Simulation summary

According to r2SCAN+rVV10, a free-standing Hf₀.₅Zr₀.₅O₂ slab (parent phase: monoclinic P21/c, orientation: (011), cation layers: 8) (1 NH₃ adsorbed on each side of the slab per 38 Å² cell, alternating Hf and Zr cation planes) (remark: not checked against measurements; sensitive to the arrangement of H) has a magnitude of the difference between its faces' vacuum levels of 0.03 eV and a change in ionisation energy from the bare film (from the bulk band edge, mean of both faces) of -0.17 eV.